First-principles data

the gas-phase protolysis Ga(C2H5)2Cl + HCl → Ga(C2H5)Cl2 + C2H6; ωB97M-V//ωB97X-D3(BJ); reaction enthalpy at 298 K: -128.9 kJ/mol; Gibbs energy of reaction at 100 °C and 1 bar: -133.2 kJ/mol; Gibbs energy of reaction at 200 °C and 1 bar: -134.4 kJ/mol; Gibbs energy of reaction at 300 °C and 1 bar: -135.4 kJ/mol; Gibbs energy of reaction at 400 °C and 1 bar: -136.4 kJ/mol
gas-phase formation of BH2CH3 and AlH2(CH3) from BH(CH3)2 and AlH3 via ligand exchange; CCSD(T)//ωB97X-D3(BJ) (remark: not checked against measurements); reaction enthalpy at 298 K: 9.9 kJ/mol
gas-phase abstraction channel Cu(dmap)2 + OH → Cu(CH3N(CH3)CHCH(CH3)O)(dmap) + H2O, dmap: 1-dimethylamino-2-propoxide; PW6B95-D3(BJ)//ωB97X-D3(BJ) (remark: the same calculation in ωB97M-V missed its lab check on transition metals' reaction enthalpies); reaction enthalpy at 298 K: -144.4 kJ/mol
gas-phase formation of MoO2(OOH)F and HF from MoO2F2 and H2O2 by protonolysis; PBE0-D3(BJ)//ωB97X-D3(BJ) (remark: the same calculation in ωB97M-V missed its lab check on transition metals' reaction enthalpies); reaction enthalpy at 298 K: 10.9 kJ/mol
gas-phase protolysis Ti(NH2)2CpCl + NH3 → Ti(NH2)3Cp + HCl; CCSD(T)//ωB97X-D3(BJ) (remark: the same calculation in ωB97M-V missed its lab check on transition metals' reaction enthalpies); reaction enthalpy at 298 K: 96.0 kJ/mol
gas-phase formation of HfHI3 and SiHCl2I from HfI4 and SiH2Cl2 via ligand exchange; CCSD(T)//ωB97X-D3(BJ) (remark: not checked against measurements); reaction enthalpy at 298 K: 121.8 kJ/mol
gas-phase reaction CH3CH2NH2 → CH2NH2 + CH3; CCSD(T)//PBE0-D3(BJ) (remark: not checked against measurements); reaction enthalpy at 298 K: 342.9 kJ/mol
gas-phase formation of RhI3 and HCl from RhClI2 and HI by protonolysis; r2SCAN-D4//ωB97X-D3(BJ) (remark: the same calculation in ωB97M-V missed its lab check on transition metals' reaction enthalpies; a ground state's spin is unsure); reaction enthalpy at 298 K: -48.0 kJ/mol
gas-phase oxygen transfer Rh(EtCp) + N2O → RhO(EtCp) + N2; ωB97M-V//ωB97X-D3(BJ) (remark: this method missed its lab check on transition metals' reaction enthalpies); reaction enthalpy at 298 K: -261.1 kJ/mol; Gibbs energy of reaction at 100 °C and 1 bar: -253.4 kJ/mol; Gibbs energy of reaction at 200 °C and 1 bar: -251.1 kJ/mol; Gibbs energy of reaction at 300 °C and 1 bar: -248.8 kJ/mol; Gibbs energy of reaction at 400 °C and 1 bar: -246.4 kJ/mol
gas-phase protolysis NiCp2 + CH3C(O)OH → Ni(CH3C(O)O)Cp + CpH; r2SCAN-D4//ωB97X-D3(BJ) (remark: the same calculation in ωB97M-V missed its lab check on transition metals' reaction enthalpies); reaction enthalpy at 298 K: 41.9 kJ/mol
gas-phase protolysis Ti(CH3)2Cp2 + HCl → Ti(CH3)Cp2Cl + CH4; PW6B95-D3(BJ)//ωB97X-D3(BJ) (remark: the same calculation in ωB97M-V missed its lab check on transition metals' reaction enthalpies); reaction enthalpy at 298 K: -193.6 kJ/mol
gas-phase formation of SnClF and SiClF3 from SnCl2 and SiF4 via ligand exchange; PW6B95-D3(BJ)//ωB97X-D3(BJ) (remark: not checked against measurements); reaction enthalpy at 298 K: 77.7 kJ/mol